Simulation summary

Crystal & Space group & Case & Theory & Remark & Result \\
\hline
tetragonal Tl$_{2}$VSCl$_{5}$ & I4mm & on the lattice of Tl2TaSCl5 & BLYP & - & hole mass (harmonic mean over directions) 2.932 m_e \\
monoclinic GaAlBP$_{3}$ & Cm & - & evGW@r2SCAN & - & computed smallest direct gap 2.200 eV \\
Mn6Zn7 & R-3m & - & PBEsol & not the ground state; doubtful: the run may have ended in a false, metastable or unconverged electronic or spin state & volume 12.7 Å³ per atom \\
orthorhombic NiGe$_{2}$ (nickel digermanide) & Cmce & - & optB88-vdW & - & density of states within about 0.4 eV of the Fermi level 0.369 states/eV per atom \\
Li2Ti3VO8 & P4332 & - & PBEsol & not the ground state & bulk modulus 134 GPa \\
CoZr4N5 & I4/m & no spin & r2SCAN & - & volume 11.5 Å³ per atom \\
Nb3Ru5Ni4 & Pmmm & -2% biaxial strain in the (100) plane & PBEsol & - & density of states within about 0.4 eV of the Fermi level 0.827 states/eV per atom; energy relative to the unstrained cell 13.69 meV/atom; mean in-plane stress, positive in tension -8.542 GPa \\
hexagonal PdS (palladium sulfide) & P6$_{3}$/mmc & +2% biaxial strain in the (0001) plane, other dimensions held & PBEsol & - & lowest optical phonon at the zone centre (negative if imaginary) 72.82 cm⁻¹ \\
monoclinic BaAs$_{2}$F$_{8}$ & C2/m & - & r2SCAN+D3(BJ) & - & computed smallest direct gap 5.057 eV \\
monoclinic NiAu$_{2}$ & C2/m & at 4 GPa & r2SCAN & doubtful & volume 14.9 Å³ per atom \\
Li3PO4 & Pnma & - & PBEsol & - & lowest optical phonon at the zone centre (negative if imaginary) 90.76 cm⁻¹ \\
TaNb2WC4 & R3m & - & r2SCAN & - & formation energy -0.48 eV per atom \\
tetragonal Ca$_{2}$TaCo$_{4}$Si$_{3}$ & P-4m2 & - & MS2 & - & computed band gap 0.00 eV \\
orthorhombic Sc$_{3}$HfCo$_{4}$ & Pmmm & -0.75% biaxial strain in the (001) plane & PBEsol+DMFT & - & computed band gap 0.00 eV \\
orthorhombic Zr$_{2}$Co$_{2}$Li & Immm & - & PBEsol+DMFT & - & largest lasting moment of a d shell in the paramagnet 0.136 μB; largest instantaneous moment of a d shell 1.430 μB; mass enhancement of the quasiparticles 1.189 \\
monoclinic C$_{2}$H$_{2}$N$_{6}$O$_{4}$ & P2$_{1}$/c & at 6 GPa & r2SCAN+rVV10 & doubtful & hole mass (harmonic mean over directions) 4.979 m_e \\
orthorhombic IrTl$_{2}$AsO$_{8}$ & Cmmm & - & r2SCAN & - & formation energy -0.89 eV per atom \\
tetragonal ScCr$_{2}$Ge$_{2}$ & I4/mmm & - & rMS-RPBEl & - & net magnetic moment 0.00 μB per atom \\
IrPd & I41/amd & on the lattice of IrNi & HSE06 & - & computed band gap 0.00 eV \\
CmO2 & Fm-3m & -1.5% biaxial strain in the (111) plane & PBEsol+SOC & doubtful & density of states within about 0.2 eV of the Fermi level 0.574 states/eV per atom \\
orthorhombic GaVO$_{4}$ (gallium vanadate) & Cmcm & +0.75% uniaxial strain along [100] & PBEsol & - & volume 11.5 Å³ per atom \\
orthorhombic Pb$_{2}$Mg$_{6}$Se$_{4}$Te$_{3}$S & Fmm2 & -1% biaxial strain in the (001) plane & r2SCAN & - & computed band gap 1.56 eV \\
orthorhombic BaCu$_{2}$O$_{3}$ & Cmmm & - & PBEsol & - & volume 14.7 Å³ per atom \\
tetragonal Y$_{6}$Ru$_{4}$ZnCd & P4/mmm & -2.25% uniaxial strain along [001] & r2SCAN & - & density of states within about 0.4 eV of the Fermi level 0.602 states/eV per atom; uniaxial stress, positive in tension -1.769 GPa \\